crystal, space group, system, theory, remark, result
SiH2I adsorbed on Si-terminated CoSi2(111) precovered with 2.7 Me-amd per nm², -, "1.49 nm² cell, Me-amd: N,N'-dimethylacetamidinate", rev-vdW-DF2, this method missed its lab check on clean surfaces; an adsorbed state may be short-lived; the layer has a lower arrangement that the search missed; the clean surface's cell may differ in width, change in adsorption energy relative to the clean surface (positive = weaker binding) -0.18 eV
aluminum antimonide AlSb, -, "Se substituting for Sb (SeSb), chemical potentials referenced to the elemental phases", HSE06, not checked against measurements, "formation energy for E_F in the middle of the band gap -0.31 eV; energetically most favorable charge state, Fermi level halfway between VBM and CBM 1 e; formation energy at the VBM for charge state +1 -1.19 eV; formation energy at the VBM for charge state 0 0.37 eV"
O vacancy near the amorphous HfO2/amorphous SiO2 interface (model 2), -, "2.6 Å into the amorphous HfO2 from interface 1, total charge 0, reaction: the O vacancy + H2 → 2 H on its cations", HSE06, one path at one site in one model; the products have a lower arrangement; not checked against measurements, "back-reaction barrier, E_b,rev 2.48 eV; energy difference between final and initial states, E_f − E_i -1.86 eV"
decomposition of surface-bound (CH3)3CNH2 to surface-bound (CH3)3CNH and H on Mo(110) with 1.8 coadsorbed CH2CHCHCH2 per nm², -, lateral cell area: 1.12 nm², harmonic transition-state theory on optB88-vdW//rev-vdW-DF2, "the same calculation in rev-vdW-DF2 missed its lab check on clean surfaces' barriers; the layer has a lower arrangement that the search missed; any barrier to entering the layer is left out; may be too fast, as any rise to the separated fragments isn't counted", "log10 γ (reaction probability per gas-phase collision with the surface, no blocking by the layer, 300 °C) 0.0"
zinc indium gallium oxide ZnInGaO4, #160, "Mn substituting for In (MnIn), ordered host, defect charge +1, spin moment 3 μ_B per defect, carrier scattering of phonons omitted, defect density 1E20/cm³, direction-averaged", r2SCAN + T-matrix and Boltzmann transport, "this method missed its lab check on dopants that give free carriers; the defect's scattering is probably a little low; leaves out scattering by the defect's spin or reorientation; the change in the bonds probably reaches beyond the atoms calculated; the real, disordered material conducts heat much less well", κ_L at 200 K 35.8 W/(m K); κ_L at 400 K 15.5 W/(m K); κ_L at 600 K 9.87 W/(m K)
amorphous indium-zinc oxide (1:1 In:Zn), -, "O atom (neighbours Zn at 1.99 Å (which has 4 O), Zn at 2.01 Å (3 O), In at 2.10 Å (4 O), Zn at 2.32 Å (4 O); 2.94 Å from the defect) at interstitial H (charge -1; as H on metal; nearest metals Zn at 1.6 Å, In at 2.0 Å, In at 2.7 Å, Zn at 2.7 Å and Zn at 2.8 Å)", LAK ΔSCF on r2SCAN geometries, "not checked against measurements; a learned potential made the glass; usually not the lowest form at this charge; includes a lasting rearrangement of the glass; without the cell's charged background, about 0.2 eV higher per unit of positive charge", O 1s core-level shift (CLS) from the mean O binding energy in the pristine film 0.17 eV
gas-phase dissociation tmeda⁺ → (CH3)2NCH2CH2 + NMe2⁺ (rearranged), -, parent molecule: tetramethylethylenediamine, ωB97M-V//ωB97X-D3(BJ), not checked against measurements, ΔE of dissociation at 0 K 1.84 eV
P-4m2 phase of InAlP2 with tin substituted for 3.12% of its aluminum atoms (3.4×10²⁰ dopants per cm³), -, "ordered alloy, periodic dopants in charge state q = 0, undoped lattice parameters from r2SCAN, w/o SOC", LAK on r2SCAN geometries, not checked against measurements, "conduction valley energy at k = 0.21·Z (from Γ) relative to the CBM in the undoped host 0.137 eV; Δ energy of the conduction valley 0.21 of the way from Γ to Z above the CBM, doped vs. undoped -0.023 eV; conduction valley energy at R relative to the CB edge, undoped host 0.323 eV; Δ(E_R − E_CBM) of the conduction valley at R on doping 0.010 eV"
tantalum nitride Ta4N5, #87, "Bi substituting for N (BiN), most stable of the symmetry-inequivalent sites", PBEsol on r2SCAN geometries, not checked against measurements, dissolution energy of Bi with bulk Bi and N2 as reference states 8.69 eV
α-cristobalite SiO2(101) with 4.9 single Si-OH groups per nm², -, "reaction O-MoCl4* + H2O2 → O-MoCl3(OOH)* + HCl (co-reactant's ligand exchange; following O-H* + MoCl5 → O-MoCl4* + HCl; the grafted Mo is bonded to one O of the surface), lateral cell area of 1.63 nm²", rev-vdW-DF2//r2SCAN+rVV10, not checked against measurements, "binding energy before reaction (negative if bound) -1.00 eV; reaction energy ΔE, separated reactants → separated products, at the most favorable site found -0.37 eV"
zinc-blende GaP, F-43m, "Si on Ga's site next to a vacancy of P, charge -1, spin 1/2, about C1 symmetry, nucleus: P with 4 Ga at 2.35 to 2.39 Å, 2.39 Å from the atom with the most spin", PBEsol on HSE06 geometries, "a lower, rearranged state exists", Voronoi spin population of the atom 0.058 electrons
Be-for-Ti substitution in amorphous Ti42Si8N50, -, "mean across local environments, one per site", r²SCAN, a learned potential made the glass, "magnetic moment of Be 0 Bohr magnetons; d_min(Be–X), X = any neighbouring atom 1.70 Å"
CH3OH* → CH3O* + H* step on the (211) facet of Ir precovered with 1.6 hfac per nm², -, "1.82 nm² cell, hfac: hexafluoroacetylacetonate", rev-vdW-DF2, this method missed its lab check on clean surfaces' barriers, forward activation barrier from the adsorbed reactant 0.86 eV; reverse reaction barrier with respect to separately adsorbed products 1.18 eV
interstitial H in amorphous In-W-O with an In/W atomic ratio of 5/1, -, "q = -1, d(H–In) = 1.88, 2.16, 2.35 Å, shortest d(H–O) = 2.50 Å", r²SCAN, a learned potential made the glass; this method's wavenumbers just missed their lab check, highest harmonic vibrational frequency of H 1255 1/cm; H Bader charge -0.47 e
"SiH3Cl* → SiH2Cl* + H* elementary reaction on Si-terminated MnP-type RhSi ((011) facet, axes b < a < c) with an F precoverage of 15.2 per nm²", -, lateral cell area: 1.58 nm², rev-vdW-DF2, "this method missed its lab check on clean surfaces' barriers; the layer has a lower arrangement that the search missed; the surface itself rearranges; counts from the reactant's rearranged layer; the top may be too high, as its layer is in a higher form than the reactant's; may include a further rebuilding of the surface; the layer is metastable; a lower path, on which other bonds change too, may exist; only an estimate, as no saddle converged; a reactant or product has no intact minimum", E_TS − E(gas-phase reactant) 1.62 eV
TaHF4 + BH3 → TaH2F3 + BH2F (gas-phase ligand exchange), -, -, collision-limit rate theory on r2SCAN-D4//ωB97X-D3(BJ), "not checked against measurements; no saddle was found, and the real rate may be far lower; the pair may be trapped as a complex", "log10 k_∞ at 100 °C (upper limit, k_∞ in cm³ molecule⁻¹ s⁻¹) -14.6; log10 k_∞ at 200 °C (upper limit, k_∞ in cm³ molecule⁻¹ s⁻¹) -13.3; log10 k_∞ at 300 °C (upper limit, k_∞ in cm³ molecule⁻¹ s⁻¹) -12.5; log10 k_∞ at 400 °C (upper limit, k_∞ in cm³ molecule⁻¹ s⁻¹) -11.9"
"Se-doped BAs (F-43m, 3.12% of As sites substituted, 1.1×10²¹ cm⁻³)", -, "regularly spaced neutral dopants, constrained to the pristine r2SCAN cell, no SO coupling", TASK on r2SCAN geometries, the same calculation in HSE06 missed its lab check, "theoretical energy gap change due to doping, between the band edges of host character -0.026 eV"
hydroxylated m-HfO2(-111) slab with 2.3 singly coordinated and 2.3 bridge-bonded OH groups per nm² of surface, -, "surface Hf atom (bonded to 6 O, and to Br of the adsorbate; 1.9 Å below the adsorbate-free surface's top heavy atom) beside intact adsorbed Br2, adsorbed at a surface density of 0.76 × 10¹⁴ per cm²", r2SCAN on r2SCAN+rVV10 geometries, -, "ground-state Bader charge of Hf 2.63 e; QTAIM charge of Hf in the presence of the core hole, including the hole's charge 2.75 e"
the reaction O2* → 2 O* on Ru(0001) precovered with 9.8 CO per nm², -, 1.02 nm² cell, optB88-vdW//rev-vdW-DF2, not checked against measurements, reaction energy at infinite separation of the adsorbed species -3.32 eV
O vacancy with 2 added H atoms near the amorphous HfO2/amorphous InGa3Zn2O8 interface, -, 1.4 Å into the a-InGa3Zn2O8 from interface 1, r²SCAN, one site in one model; includes a wider rearrangement of the stack; a lower structure may be missing; the passivant doesn't stay bonded at the defect; not checked against measurements, "ΔE_pass relative to H2 molecules, E_F at mid-gap of a-InGa3Zn2O8 (negative = exothermic) -2.92 eV"
Ni(iPr-amd)2 adsorbed on Ni/Si-terminated NiSi(111) precovered with 2.6 H per nm², -, "1.54 nm² cell, iPr-amd: N,N'-diisopropylacetamidinate", RPBE//rev-vdW-DF2, "the same calculation in rev-vdW-DF2 missed its lab check on clean surfaces; the layer rearranges into a higher form than its reference, and a lower one may exist", ΔE_ads (negative for stable adsorption) -0.01 eV
ordered Hf0.5Zr0.5O2, #7, "N–W complex (NO–WHf), polar orthorhombic phase, Hf and Zr in alternate (001) planes, charge +3, on the O site with 2 Hf at 2.04 to 2.13 Å and 1 Zr at 2.17 Å, atom: N with 1 O at 1.47 Å, 1 W at 1.86 Å and 1 Zr at 2.31 Å, part of the defect", HSE06 ΔSCF on r2SCAN geometries, such values missed their lab check, N 1s core-level shift with respect to N_O in the -1 charge state 4.20 eV
zinc-blende InP, F-43m, "Be on In's site next to O on P's site, charge +2, atom: Be with 1 O at 1.50 Å and 2 P at 2.14 Å, part of the defect", PBEsol ΔSCF on r2SCAN geometries, "such values missed their lab check, which had only other elements; one k-point can split like atoms by about 0.3 eV", Be 1s core-level shift with respect to Be_In in the -1 charge state 0.85 eV
TiF4 adsorbed on Al-terminated γ-TiAl(110) precovered with 8.8 H per nm², -, 1.37 nm² cell, rev-vdW-DF2, -, net charge of the adsorbed species by Bader analysis -2.06 e; adsorbate-induced work function change 0.78 eV; highest unscaled harmonic adsorbate frequency ω_max 485 1/cm
cassiterite (SnO2), -, "Ga–Sb complex (GaSn–SbSn), charge +1, spin 1/2, about Cs symmetry, nucleus: Sn with 6 O at 2.03 to 2.21 Å, 2.21 Å from the atom with the most spin", r2SCAN on HSE06 geometries, -, Voronoi spin population of the atom -0.007 electrons
aluminum nitride AlN, -, "Mg–Ti complex (MgAl–TiAl), charge -1, spin 1/2, about Cs symmetry, nucleus: Ti with 4 N at 1.90 to 2.09 Å, part of the defect and with the most spin", HSE06, "transition-metal guests' couplings missed their lab check; much of the isotropic part may be the PAW potential's error; the orbital term is left out, and may be large", isotropic hyperfine parameter a for ⁴⁷Ti 38.6 MHz
gas-phase dissociation W(CO)4(py) → W(CO)3(py) + CO, -, py: pyridine, B2GP-PLYP-D3(BJ)//ωB97X-D3(BJ), not checked against measurements, BDE at 0 K 1.91 eV
RuOF4 + SiH2I2 → RuOF3I + SiH2FI (gas-phase ligand exchange), -, -, PW6B95-D3(BJ)//ωB97X-D3(BJ), not checked against measurements, "enthalpy of activation at 298 K (singlet pathway, from separated reactants) 13.6 kJ mol⁻¹"
"polar orthorhombic ZrO2 whose cation sites are 3.12% La and 3.12% Sc, with 1.56% of the O sites vacant to compensate", -, "unstressed, a single quasi-random Zr30LaScO63 supercell, uniform P reversal in which polar and spacer layers trade places", LDA, the same calculation in r2SCAN+rVV10 missed its lab check; real films switch at far lower fields, "intrinsic switching field from the maximum slope of the energy path, forward 7.9 MV/cm; intrinsic coercive field for backward switching, from the steepest slope of the energy path 6.4 MV/cm"
CH2C(CH)CH2 adsorbed on Al/Cu-terminated η2-CuAl(001) (axes b < c < a), -, -, rev-vdW-DF2, this method missed its lab check, formation energy w.r.t. CH4(g) + H2(g) 3.41 eV
amorphous indium-zinc oxide (5:1 In:Zn), -, "O atom (bonded to 2 In and 1 Zn at 1.92 to 2.12 Å), defect-free, melt-quenched sample 5", r2SCAN with semicore states, such values missed their lab check; a learned potential made the glass, oxygen-17 quadrupolar coupling C_Q 3.83 MHz
N vacancy near the SiO2/polar-Al0.25Ga0.75N interfaces, -, "3.9 Å into the Al0.25Ga0.75N from interface 1, the metal face, (0001), of Al0.25Ga0.75N against SiO2, total charge +2, reaction: H in the N vacancy → the vacancy + H on a nearby anion", HSE06, one path at one site in one model; the products have a lower arrangement; not checked against measurements, "back-reaction barrier, E_b,rev 1.00 eV; energy difference between final and initial states, E_f − E_i 1.11 eV"